{"compound": "S at the fcc Rh Σ5 (210)[001] symmetric tilt GB", "system": "one solute atom per 0.81 nm²", "method": "r2SCAN meta-GGA", "remark": "this method missed its lab check", "energy change on moving the solute from a substitutional site in bulk Rh to the most stable segregation site [eV]": -1.81}